Compound & Symmetry & Case & Method & Result \\
\hline
Sn8S2Se3Te3 & Pmm2 & +2% biaxial strain in the (010) plane, other dimensions held & HSE06 & theoretical minimum vertical band gap 0.466 eV \\
TiTaW₂Mo₄ & R3̄m, no. 166 & - & PBE & electronic density of states near the Fermi level (within about 0.2 eV) 0.612 states/eV per atom \\
NbCr₂MoP₄ & Pm, no. 6 & at 6 GPa & PBEsol & electronic density of states near the Fermi level (within about 0.2 eV) 0.636 states/eV per atom; spin polarisation near the Fermi level 10.25 %; max. atomic spin moment ms 1.611 μB \\
AlBNP & P3m1, no. 156 & - & PBEsol & density ρ 3.006 g cm⁻³; mean nearest-neighbour distance 1.766 angstrom; unit-cell edge length a 3.155 angstrom; c-axis length 5.305 angstrom; average Al-site bond length (3 nearest neighbors) 1.905 angstrom \\